HSE gives a vacancy of Ga in InGaZnO4 in P2/m (Ga and Zn ordered in rows, charge 0, spin 1/2, about C1 symmetry) (remark: the state is in doubt) a total spin population on the Ga atoms of 0.00 electrons, a total spin population on the In atoms of 0.01 electrons, a total spin population on the O atoms of 0.98 electrons and a total spin population on the Zn atoms of 0.01 electrons.